Li2NbO3 (Immm) / r2SCAN / N(E) within ~0.2 eV of E_F: 0.217 states/eV per atom
Au7Ni2 (P-31m, no. 162) / TM (remark: doubtful: the average over energy may be far from the value at the Fermi level itself, and can even change the other way) / N(E) within ~0.2 eV of E_F: 0.618 states/eV per atom